Simulation summary

Within r²SCAN+rVV10, Ac2AgS (space group Cmcm) is found to have a net moment of 0.00 μB/atom.

HfCu6Ga2Al2Ge2 (space group Immm) was studied in PBEsol, where its net moment equals 0.00 μB/atom.

Within HSE06, ordered Mg₀.₁₂₅Zn₀.₈₇₅O (space group Cm, No. 8) is found to have a net moment of 0.00 μB/atom.

Within r²SCAN+rVV10, Lu₈Hf₃Se₁₈ (space group C2, No. 5) is found to have a net moment of 0.00 μB/atom.

Li₂TiTaAl₄ (space group P4/mmm, No. 123) was studied in PBEsol, where its net moment equals 0.00 μB/atom.

Within r2SCAN, La₃BiMgO₄ (space group I4mm, No. 107) is found to have a net moment of 0.00 μB/atom.

Within r²SCAN+rVV10, ZnBeS₂ (space group Pna2₁, No. 33) is found to have a net moment of 0.00 μB/atom.

Within PBEsol, SrNi₂Ge₂ (space group I4/mmm, No. 139) is found to have a net moment of 0.00 μB/atom.

Within r2SCAN, Y₂HfN₃ (space group P6₃/mmc, No. 194) (remark: the magnetic order is undecided) is found to have a net moment of 0.07 μB/atom.

Li₂MgHf₂N₄ (space group Pm, No. 6) was studied in r2SCAN, where its net moment equals 0.00 μB/atom.

Within r2SCAN, MnFe4Co6Si (space group C2/m) is found to have a net moment of 2.07 μB/atom.

Ru₂Pt (space group P3̄m1, No. 164) was studied in r2SCAN, where its net moment equals 0.00 μB/atom.

RbHgBr₃ (space group P4/mmm, No. 123) was studied in r²SCAN+rVV10, where its net moment equals 0.00 μB/atom.

Within r²SCAN+rVV10, RbThAgPo₃ (space group Cmcm, No. 63) is found to have a net moment of 0.00 μB/atom.

MgCd2ZnSe4 (space group I-4) was studied in r2SCAN, where its net moment equals 0.00 μB/atom.

Within r2SCAN, NaNbS₂ (space group P6₃/mmc, No. 194) is found to have a net moment of 0.00 μB/atom.

AcCu8In7O16 (space group C2/m) was studied in HSE06, where its net moment equals 0.00 μB/atom.

Cr₂RhO₆ (space group P4₂/mnm, No. 136) was studied in r2SCAN, where its net moment equals 0.33 μB/atom.

SrTe₂O₇ (space group P2/c, No. 13) was studied in r2SCAN, where its net moment equals 0.00 μB/atom.

Within r²SCAN+rVV10, Rb₂In₂Te₃Se (space group Fmm2, No. 42) is found to have a net moment of 0.00 μB/atom.

RbY₇Te₂₀ (space group Cmcm, No. 63) was studied in PBEsol, where its net moment equals 0.00 μB/atom.

Mg₁₁As₄Se₅ (space group I4̄m2, No. 119) was studied in r2SCAN, where its net moment equals 0.00 μB/atom.

Within r2SCAN, Ti7Pt6Cu3N3 (space group Pm-3m) is found to have a net moment of 0.00 μB/atom.

Within LDA, LuZr₃N₄ (space group Pm3̄m, No. 221) is found to have a net moment of 0.00 μB/atom.